Calculated properties

ferroelectric Pca2_1 Hf0.5Zr0.5O2(001) film sandwiched between W(110) electrodes under short-circuit conditions, thickness 8 cation planes, ordered alloy, bcc W electrodes strained onto the film, abrupt single-domain, P with respect to cubic fluorite, top interface with its first electrode layer replaced by Nb, P directed toward the top / r2SCAN+rVV10 (remark: not checked against measurements) / top-interface electron Schottky barrier shift with respect to the unmodified interface: -0.84 eV
ferroelectric Pca2_1 Hf0.5Zr0.5O2(001) film sandwiched between Mo(110) electrodes under short-circuit conditions, thickness 8 cation planes, ordered alloy, bcc Mo electrodes strained onto the film, abrupt single-domain, P with respect to cubic fluorite, top interface with its first electrode layer replaced by Ti, P directed toward the top / r2SCAN+rVV10 (remark: not checked against measurements; a band edge is near the Fermi level in r2SCAN+rVV10, so carriers may spill into the film; electrons in the film probably pin an interface's barrier) / top-interface electron Schottky barrier shift with respect to the unmodified interface: -1.19 eV
wurtzite Al0.67Sc0.33N(0001) capacitor with short-circuited Pt(111) electrodes, 8-cation-plane film, zigzag-chain ordered alloy, fcc Pt electrodes strained in-plane to match the film, sharp interfaces, single domain, W monolayer in place of the interfacial Pt plane of the top electrode, P directed toward the top interface / RPBE on r2SCAN+rVV10 geometries (remark: not checked against measurements; an electrode reconstructed) / top-interface electron Schottky barrier shift with respect to the unmodified interface: -0.61 eV
wurtzite Al0.67Sc0.33N(0001) capacitor with short-circuited Mo(110) electrodes, 8 cation planes thick, ordered alloy with zigzag chains of the rarer cation, bcc Mo strained to fit the film, abrupt single-domain model, with Ta in place of the metal of the electrode's first plane at its top interface, polarized toward the top interface / TASK on r2SCAN+rVV10 geometries (remark: not checked against measurements) / top-interface electron Schottky barrier shift with respect to the unmodified interface: 0.06 eV